[r²SCAN] amorphous InGaZnO4 (cooled at 270 K/ps), Ga atom (bonded to 4 O; 3.31 Å from the defect) at an O vacancy (charge 0; the missing O was bonded to 2 In and 2 Zn; nearest metals In at 1.4 Å, Zn at 2.0 Å, Zn at 2.0 Å, Zn at 3.3 Å and Ga at 3.3 Å) (remark: not checked against measurements; a learned potential made the glass; the structure isn't a minimum in HSE06; includes a lasting rearrangement of the glass; with the core hole its sign may differ): initial-state Ga 1s binding-energy shift (relative to its element's mean in the defect-free film) = -0.28 eV, initial-state Ga 1s binding-energy shift (relative to the same atom without the defect) = -0.23 eV